Mg3TaNb2Pt6 (Cmmm, orthorhombic) was studied in SevenNet-l3i5 (machine-learned potential), where its G_Hill equals 42.83 GPa, its Hill-averaged Young's modulus equals 115.9 GPa, its highest phonon frequency at q = 0 for the cell used in the calculation equals 304.1 cm-1, its mixing energy relative to MgTaPt2 and MgNbPt2 in the P4/mmm structure equals -2.500 meV atom⁻¹, its Poisson's ratio from the Hill-averaged bulk and shear moduli equals 0.353 and its longitudinal wave velocity of the polycrystalline aggregate equals 3.754 km/s.
Within PET-OMAD-S+D3(BJ) (machine-learned potential), ordered Ag2Te0.25Se0.75 (P1, triclinic) (remark: doubtful: it relaxed to a cell whose proportions differ from the given one's by over 8%) is found to have a G_Hill of 16.88 GPa, a Hill-averaged Young's modulus of 47.52 GPa, a highest phonon frequency at q = 0 for the cell used in the calculation of 207.2 cm-1, a mixing energy relative to Ag2Te and Ag2Se in the P212121 structure of 2.265 meV atom⁻¹, a Poisson's ratio from the Hill-averaged bulk and shear moduli of 0.407 and a longitudinal wave velocity of the polycrystalline aggregate of 3.440 km/s.
Ti4LiCu (Cmmm, orthorhombic) was studied in PET-OMat-S (machine-learned potential), where its G_Hill equals 40.40 GPa, its Hill-averaged Young's modulus equals 105.0 GPa, its Poisson's ratio from the Hill-averaged bulk and shear moduli equals 0.299, its longitudinal wave velocity of the polycrystalline aggregate equals 5.548 km/s, its aggregate shear-wave velocity V_S equals 2.971 km/s and its Θ_D (elastic) equals 393.4 K.
Within PET-OMat-S (machine-learned potential), TaPtAl (I4mm) is found to have a G_Hill of 80.16 GPa, a Hill-averaged Young's modulus of 211.0 GPa, an elastic tensor component C11 of 289.8 GPa, an elastic tensor component C12 of 119.0 GPa, an elastic tensor component C13 of 162.3 GPa and an elastic tensor component C33 of 256.4 GPa.
Within MACE-MPA-0 (machine-learned potential), V2WO8 (Cm, monoclinic) is found to have a G_Hill of 50.14 GPa, a Hill-averaged Young's modulus of 126.7 GPa, a Poisson's ratio from the Hill-averaged bulk and shear moduli of 0.263, a longitudinal wave velocity of the polycrystalline aggregate of 5.808 km/s, an aggregate shear-wave velocity V_S of 3.292 km/s and a Θ_D (elastic) of 457.7 K.
Within MACE-MPA-0 (machine-learned potential), CaInAlTe4 (P4/nbm, tetragonal) is found to have a G_Hill of 11.43 GPa, a Hill-averaged Young's modulus of 29.43 GPa, an elastic tensor component C11 of 28.01 GPa, an elastic tensor component C12 of 19.50 GPa, an elastic tensor component C13 of 14.08 GPa and an elastic tensor component C33 of 63.65 GPa.
ordered CdS0.8Te0.2 (I-4, tetragonal) was studied in PET-OMat-S+D3(BJ) (machine-learned potential), where its G_Hill equals 15.11 GPa, its Hill-averaged Young's modulus equals 41.43 GPa, its elastic tensor component C11 equals 70.10 GPa, its elastic tensor component C12 equals 42.64 GPa, its elastic tensor component C13 equals 47.97 GPa and its elastic tensor component C33 equals 65.28 GPa.
MgLa2HfO6 (R3) was studied in MACE-MPA-0 (machine-learned potential), where its G_Hill equals 63.93 GPa, its Hill-averaged Young's modulus equals 159.2 GPa, its elastic tensor component C11 equals 245.6 GPa, its elastic tensor component C12 equals 110.9 GPa, its elastic tensor component C13 equals 52.14 GPa and its elastic tensor component C33 equals 112.2 GPa.
Hg6S5Se (R3m, rhombohedral) was studied in PET-OMAD-S (machine-learned potential), where its G_Hill equals 13.39 GPa, its Hill-averaged Young's modulus equals 37.20 GPa, its elastic tensor component C11 equals 75.83 GPa, its elastic tensor component C12 equals 49.98 GPa, its elastic tensor component C13 equals 41.59 GPa and its elastic tensor component C33 equals 87.77 GPa.
VWSe3Te (P3m1, trigonal) was studied in HSE06+D3(BJ), where its G_Hill equals 43.73 GPa, its Hill-averaged Young's modulus equals 106.4 GPa, its elastic tensor component C11 equals 177.5 GPa, its elastic tensor component C12 equals 53.88 GPa, its elastic tensor component C13 equals 15.08 GPa and its elastic tensor component C33 equals 87.68 GPa.
GaAl2BN4 (P3m1) was studied in PET-OMAD-S (machine-learned potential), where its G_Hill equals 92.88 GPa, its Hill-averaged Young's modulus equals 243.4 GPa, its elastic tensor component C11 equals 321.9 GPa, its elastic tensor component C12 equals 191.1 GPa, its elastic tensor component C13 equals 100.7 GPa and its elastic tensor component C33 equals 500.2 GPa.
Within DFT-PBEsol, YGe2TaO8 (I-4, tetragonal) is found to have a G_Hill of 83.64 GPa, a Hill-averaged Young's modulus of 221.9 GPa, an elastic tensor component C11 of 387.1 GPa, an elastic tensor component C12 of 170.6 GPa and an elastic tensor component C13 of 134.2 GPa.
Within MACE-MPA-0 (machine-learned potential), SrInGaSnO6 (R3, rhombohedral) is found to have a G_Hill of 48.39 GPa, a Hill-averaged Young's modulus of 128.6 GPa, an elastic tensor component C11 of 228.8 GPa, an elastic tensor component C12 of 116.7 GPa, an elastic tensor component C13 of 67.05 GPa and an elastic tensor component C33 of 186.3 GPa.
Within MACE-MPA-0+D3(BJ) (machine-learned potential), Cs3Au2I (Immm, orthorhombic) is found to have a G_Hill of 4.43 GPa, a Hill-averaged Young's modulus of 11.59 GPa, a Poisson's ratio from the Hill-averaged bulk and shear moduli of 0.308, a longitudinal wave velocity of the polycrystalline aggregate of 1.752 km/s, an aggregate shear-wave velocity V_S of 0.923 km/s and a Θ_D (elastic) of 84.00 K.
Within PET-MAD-S 1.6 (machine-learned potential), Ga6AlN7 (R3m, rhombohedral) is found to have a G_Hill of 113.2 GPa, a Hill-averaged Young's modulus of 283.8 GPa, an elastic tensor component C11 of 377.3 GPa, an elastic tensor component C12 of 115.8 GPa, an elastic tensor component C13 of 82.69 GPa and an elastic tensor component C33 of 410.9 GPa.
Within PET-OMAD-S (machine-learned potential), CaPdO3 (Cmcm, orthorhombic) is found to have a G_Hill of 77.82 GPa, a Hill-averaged Young's modulus of 199.6 GPa, a Poisson's ratio from the Hill-averaged bulk and shear moduli of 0.282, a longitudinal wave velocity of the polycrystalline aggregate of 6.629 km/s, an aggregate shear-wave velocity V_S of 3.651 km/s and a Θ_D (elastic) of 543.7 K.
Within PET-MAD-S 1.6 (machine-learned potential), Rb2NbSeBr5 (I4mm, tetragonal) is found to have a G_Hill of 6.14 GPa, a Hill-averaged Young's modulus of 16.12 GPa, an elastic tensor component C11 of 28.50 GPa, an elastic tensor component C12 of 5.48 GPa, an elastic tensor component C13 of 10.68 GPa and an elastic tensor component C33 of 18.51 GPa.
CaPdAuAg (I-4m2, tetragonal) was studied in PET-MAD-S 1.6 (machine-learned potential), where its G_Hill equals 24.18 GPa, its Hill-averaged Young's modulus equals 66.06 GPa, its elastic tensor component C11 equals 108.6 GPa, its elastic tensor component C12 equals 61.54 GPa, its elastic tensor component C13 equals 76.99 GPa and its elastic tensor component C33 equals 90.63 GPa.
Within PET-MAD-S 1.6 (machine-learned potential), Ca2SbH (P4/nmm, tetragonal) is found to have a G_Hill of 31.42 GPa, a Hill-averaged Young's modulus of 75.48 GPa, an elastic tensor component C11 of 79.31 GPa, an elastic tensor component C12 of 25.14 GPa, an elastic tensor component C13 of 14.03 GPa and an elastic tensor component C33 of 116.1 GPa.
Within DFT-PBEsol, K3Li2I5 (Imm2) is found to have a G_Hill of 4.88 GPa, a Hill-averaged Young's modulus of 12.98 GPa, a Poisson's ratio from the Hill-averaged bulk and shear moduli of 0.331, a longitudinal wave velocity of the polycrystalline aggregate of 2.414 km/s and an aggregate shear-wave velocity V_S of 1.213 km/s.
Within DFT-PBEsol, MgAg2Se4 (I41/a) is found to have a G_Hill of 15.09 GPa, a Hill-averaged Young's modulus of 41.50 GPa, an elastic tensor component C11 of 71.24 GPa, an elastic tensor component C12 of 32.61 GPa, an elastic tensor component C13 of 57.16 GPa and an elastic tensor component C33 of 101.3 GPa.
Within MACE-MPA-0 (machine-learned potential), ordered In0.5Ga0.5S (P21/m, monoclinic) is found to have a G_Hill of 4.91 GPa, a Hill-averaged Young's modulus of 12.72 GPa, a Poisson's ratio from the Hill-averaged bulk and shear moduli of 0.294, a longitudinal wave velocity of the polycrystalline aggregate of 2.240 km/s, an aggregate shear-wave velocity V_S of 1.210 km/s and a Θ_D (elastic) of 128.3 K.
Within SevenNet-0 (machine-learned potential), Ca2Pb3O8 (C2/m, monoclinic) is found to have a G_Hill of 33.48 GPa, a Hill-averaged Young's modulus of 89.10 GPa, a Poisson's ratio from the Hill-averaged bulk and shear moduli of 0.330, a longitudinal wave velocity of the polycrystalline aggregate of 4.455 km/s, an aggregate shear-wave velocity V_S of 2.242 km/s and a Θ_D (elastic) of 297.6 K.
Within PET-MAD-S 1.6 (machine-learned potential), TlHF2 (R-3m) is found to have a G_Hill of 2.93 GPa, a Hill-averaged Young's modulus of 8.43 GPa, an elastic tensor component C11 of 30.09 GPa, an elastic tensor component C12 of 19.92 GPa, an elastic tensor component C13 of 20.64 GPa and an elastic tensor component C33 of 31.10 GPa.